Computed values

PET-OMat-S (machine-learned potential) run on Ta4NiAl (P4/mcc, no. 124), neutral He_i defect, 24-atom supercell, elemental reference states finished: energy of formation = 15.42 eV
WC run on Ta3Mo (Pmma, no. 51) (remark: doubtful: it includes the strain energy of another functional's geometry) finished: formation energy from the elements = -0.09 eV/atom